Within harmonic transition-state theory on RPBE//rev-vdW-DF2, the reaction CH3OH* + Br* → CH3O* + HBr* on Mo(110) precovered with 5.3 Br per nm² (A = 1.12 nm²) (remark: the layer rearranges into a higher form than its reference, and a lower one may exist) is found to have a common logarithm of the rate constant of the forward reaction in s⁻¹ per site, at 200 °C and unit coverages of -2.5, a common logarithm of the rate constant of the forward reaction in s⁻¹ per site, at 300 °C and unit coverages of 0.2, a common logarithm of the rate constant of the forward reaction in s⁻¹ per site, at 400 °C and unit coverages of 2.0 and a 300 °C reverse rate constant per site at unit coverages, log10(k/s⁻¹) of 7.8.
the reaction Ti(N(CH3)2)2* → Ti(CH3NCH2)(N(CH3)2)* + H* on Si-terminated TiSi(210) (axes b < c < a) was studied in harmonic transition-state theory on RPBE//rev-vdW-DF2 (remark: the barrier may be too low, as DFT didn't follow the whole path), where its log10 of the forward rate constant in s⁻¹ at 200 °C equals 6.0, its log10 of the forward rate constant in s⁻¹ at 300 °C equals 7.2, its log10 of the forward rate constant in s⁻¹ at 400 °C equals 8.0 and its 300 °C reverse rate constant per site at unit coverages, log10(k/s⁻¹) equals 8.0.
Within harmonic transition-state theory on optB88-vdW//rev-vdW-DF2, the decomposition of surface-bound IrF2 to surface-bound IrF and fluorine adatom on Ir(211) (remark: the same calculation in rev-vdW-DF2 missed its lab check on barriers; no saddle was found on the path) is found to have a log10 of the forward rate constant in s⁻¹ at 200 °C of 12.9, a log10 of the forward rate constant in s⁻¹ at 300 °C of 13.1, a log10 of the forward rate constant in s⁻¹ at 400 °C of 13.1 and a 300 °C reverse rate constant per site at unit coverages, log10(k/s⁻¹) of 5.8.
Al(C2H5)2F(ads) → Al(C2H5)2(ads) + F(ads) on Al-terminated γ-TiAl(110) was studied in harmonic transition-state theory on optB88-vdW//rev-vdW-DF2 (remark: the same calculation in rev-vdW-DF2 missed its lab check on barriers; a reactant or product has no intact minimum), where its log10 of the forward rate constant in s⁻¹ at 200 °C equals 7.6, its log10 of the forward rate constant in s⁻¹ at 300 °C equals 8.6, its log10 of the forward rate constant in s⁻¹ at 400 °C equals 9.3 and its log₁₀ of the surface reaction probability per collision from the gas phase at 300 °C equals 0.0.
decomposition of adsorbed CHNH to adsorbed CH and adsorbed NH on the Co(0001) surface was studied in harmonic transition-state theory on optB88-vdW//rev-vdW-DF2 (remark: the same calculation in rev-vdW-DF2 missed its lab check on barriers; the saddle has no imaginary mode on a rigid slab), where its log10 of the forward rate constant in s⁻¹ at 200 °C equals 5.0, its log10 of the forward rate constant in s⁻¹ at 300 °C equals 6.4, its log10 of the forward rate constant in s⁻¹ at 400 °C equals 7.4 and its 300 °C reverse rate constant per site at unit coverages, log10(k/s⁻¹) equals 1.8.
Within harmonic transition-state theory on rev-vdW-DF2, the reaction C5H6* → C5H5* + H* on the Ru(10-15) surface (remark: this method missed its lab check on barriers) is found to have a log10 of the forward rate constant in s⁻¹ at 200 °C of 9.1, a log10 of the forward rate constant in s⁻¹ at 300 °C of 9.7, a log10 of the forward rate constant in s⁻¹ at 400 °C of 10.2, a 300 °C reverse rate constant per site at unit coverages, log10(k/s⁻¹) of 4.0 and a log₁₀ of the surface reaction probability per collision from the gas phase at 300 °C of 0.0.
Within harmonic transition-state theory on optB88-vdW//rev-vdW-DF2, the reaction cyclo[C(CH3)(O)CHCHCHCH]* → CH3C(O)CHCHCHCH* on Rh(211) (remark: the same calculation in rev-vdW-DF2 missed its lab check on barriers) is found to have a log10 of the forward rate constant in s⁻¹ at 200 °C of 4.7, a log10 of the forward rate constant in s⁻¹ at 300 °C of 6.2, a log10 of the forward rate constant in s⁻¹ at 400 °C of 7.3 and a log10(k_rev/s⁻¹) at 300 °C of 2.1.
the reaction C2* → 2 C* on Ni/Si-terminated NiSi(010) (axes b < a < c) was studied in harmonic transition-state theory on RPBE//rev-vdW-DF2 (remark: the surface itself rearranges), where its log10 of the forward rate constant in s⁻¹ at 200 °C equals -2.1, its log10 of the forward rate constant in s⁻¹ at 300 °C equals 0.5, its log10 of the forward rate constant in s⁻¹ at 400 °C equals 2.4 and its 300 °C reverse rate constant per site at unit coverages, log10(k/s⁻¹) equals 1.1.
Within harmonic transition-state theory on optB88-vdW//rev-vdW-DF2, the reaction Al(CH3CH(CH2)CH3)(EtCp)* → Al(CH3CH(CH2)CH3)* + (EtCp)* on Al/Ir-terminated IrAl(110) (remark: the same calculation in rev-vdW-DF2 missed its lab check on barriers) is found to have a log10 of the forward rate constant in s⁻¹ at 200 °C of 11.2, a log10 of the forward rate constant in s⁻¹ at 300 °C of 11.6, a log10 of the forward rate constant in s⁻¹ at 400 °C of 11.9 and a 300 °C reverse rate constant per site at unit coverages, log10(k/s⁻¹) of 9.7.
Within harmonic transition-state theory on r2SCAN+rVV10//rev-vdW-DF2, splitting of chemisorbed MoBr4 into adsorbed MoBr3 and a bromine adatom on Si-terminated MoSi2(112) with the tetragonal structure (remark: the same calculation in rev-vdW-DF2 missed its lab check on barriers; it probably has a faster way to split) is found to have a log10 of the forward rate constant in s⁻¹ at 200 °C of 12.2, a log10 of the forward rate constant in s⁻¹ at 300 °C of 12.2, a log10 of the forward rate constant in s⁻¹ at 400 °C of 12.3, a 300 °C reverse rate constant per site at unit coverages, log10(k/s⁻¹) of -5.8 and a log₁₀ of the surface reaction probability per collision from the gas phase at 300 °C of 0.0.
Within harmonic transition-state theory on r2SCAN+rVV10//rev-vdW-DF2, the reaction Ru(CH3C(O)CC(CH3)O)(acac)* → Ru(acac)* + CH3C(O)CC(CH3)O* on Al-terminated RuAl(100) (acac: acetylacetonate) (remark: the same calculation in rev-vdW-DF2 missed its lab check on barriers; the barrier may be far too high, as the path may not begin at the reactant's lowest pose) is found to have a log10 of the forward rate constant in s⁻¹ at 200 °C of -14.2, a log10 of the forward rate constant in s⁻¹ at 300 °C of -9.1, a log10 of the forward rate constant in s⁻¹ at 400 °C of -5.6 and a 300 °C reverse rate constant per site at unit coverages, log10(k/s⁻¹) of -4.2.
Si2Cl6* → 2 SiCl3* on Si-terminated Mo5Si3(110) was studied in harmonic transition-state theory on r2SCAN+rVV10//rev-vdW-DF2 (remark: the same calculation in rev-vdW-DF2 missed its lab check on barriers; the path may rise further; a lower path, on which other bonds change too, may exist; only an estimate, as no saddle converged), where its log10 of the forward rate constant in s⁻¹ at 200 °C equals 4.5, its log10 of the forward rate constant in s⁻¹ at 300 °C equals 5.7, its log10 of the forward rate constant in s⁻¹ at 400 °C equals 6.6, its 300 °C reverse rate constant per site at unit coverages, log10(k/s⁻¹) equals -9.1 and its log₁₀ of the surface reaction probability per collision from the gas phase at 300 °C equals -6.7.
Within harmonic transition-state theory on rev-vdW-DF2, dissociation of adsorbed SiHI3 into SiHI2* and I* on Si-terminated CoSi2(111) (remark: this method missed its lab check on barriers) is found to have a log10 of the forward rate constant in s⁻¹ at 200 °C of 9.0, a log10 of the forward rate constant in s⁻¹ at 300 °C of 9.7, a log10 of the forward rate constant in s⁻¹ at 400 °C of 10.2, a 300 °C reverse rate constant per site at unit coverages, log10(k/s⁻¹) of -2.7 and a log₁₀ of the surface reaction probability per collision from the gas phase at 300 °C of -2.3.
Within harmonic transition-state theory on rev-vdW-DF2, the loss of PF3* from Pt(PF3)* to leave Pt* on the Si-terminated (011) facet of PtSi (axes chosen so that b < a < c) (remark: this method missed its lab check on barriers) is found to have a log10 of the forward rate constant in s⁻¹ at 200 °C of -2.6, a log10 of the forward rate constant in s⁻¹ at 300 °C of 0.3, a log10 of the forward rate constant in s⁻¹ at 400 °C of 2.3 and a 300 °C reverse rate constant per site at unit coverages, log10(k/s⁻¹) of 12.9.
Within harmonic transition-state theory on optB88-vdW//rev-vdW-DF2, TiF4(a) → TiF3(a) + F(a) on TiN(100)-N/Ti (remark: the same calculation in rev-vdW-DF2 missed its lab check on barriers) is found to have a log10 of the forward rate constant in s⁻¹ at 200 °C of -7.5, a log10 of the forward rate constant in s⁻¹ at 300 °C of -3.8, a log10 of the forward rate constant in s⁻¹ at 400 °C of -1.2, a 300 °C reverse rate constant per site at unit coverages, log10(k/s⁻¹) of 5.8 and a log₁₀ of the surface reaction probability per collision from the gas phase at 300 °C of 0.0.
CHCHCHCHC(a) → CHCHCH(a) + CHC(a), NiAl(110), Al/Ni termination was studied in harmonic transition-state theory on rev-vdW-DF2 (remark: this method missed its lab check on barriers), where its log10 of the forward rate constant in s⁻¹ at 200 °C equals -0.5, its log10 of the forward rate constant in s⁻¹ at 300 °C equals 1.8, its log10 of the forward rate constant in s⁻¹ at 400 °C equals 3.4 and its 300 °C reverse rate constant per site at unit coverages, log10(k/s⁻¹) equals 6.6.
Within harmonic transition-state theory on rev-vdW-DF2, splitting of chemisorbed SiF3N(CH3)2 into adsorbed SiF2N(CH3)2 and a fluorine adatom on Si-terminated WSi2(112) with the tetragonal structure (remark: this method missed its lab check on barriers; the saddle has no imaginary mode on a rigid slab) is found to have a log10 of the forward rate constant in s⁻¹ at 200 °C of 6.8, a log10 of the forward rate constant in s⁻¹ at 300 °C of 7.6, a log10 of the forward rate constant in s⁻¹ at 400 °C of 8.3, a 300 °C reverse rate constant per site at unit coverages, log10(k/s⁻¹) of -2.2 and a log₁₀ of the surface reaction probability per collision from the gas phase at 300 °C of -3.6.
the reaction Al(CH3)Cl* → AlCl* + CH3* on Al-terminated Al3Ta(110) was studied in harmonic transition-state theory on rev-vdW-DF2 (remark: this method missed its lab check on barriers; the saddle has no imaginary mode on a rigid slab), where its log10 of the forward rate constant in s⁻¹ at 200 °C equals 4.9, its log10 of the forward rate constant in s⁻¹ at 300 °C equals 6.3, its log10 of the forward rate constant in s⁻¹ at 400 °C equals 7.3 and its 300 °C reverse rate constant per site at unit coverages, log10(k/s⁻¹) equals 12.0.
the dissociation of SiI2OCH(CH2N(CH3)2)(CH3)* into dmap* and SiI2* on the Si-terminated NiSi2(111) surface (dmap: 1-dimethylamino-2-propoxide) was studied in harmonic transition-state theory on rev-vdW-DF2 (remark: this method missed its lab check on barriers; the saddle has no imaginary mode on a rigid slab; a reactant or product has no intact minimum), where its log10 of the forward rate constant in s⁻¹ at 200 °C equals 5.5, its log10 of the forward rate constant in s⁻¹ at 300 °C equals 6.7 and its log10 of the forward rate constant in s⁻¹ at 400 °C equals 7.6.
the elementary step CH3CH* → CH3* + CH* on θ-CuAl2(001) with Al termination was studied in harmonic transition-state theory on rev-vdW-DF2 (remark: this method missed its lab check on barriers), where its log10 of the forward rate constant in s⁻¹ at 200 °C equals -3.3, its log10 of the forward rate constant in s⁻¹ at 300 °C equals -0.4, its log10 of the forward rate constant in s⁻¹ at 400 °C equals 1.7 and its 300 °C reverse rate constant per site at unit coverages, log10(k/s⁻¹) equals -2.8.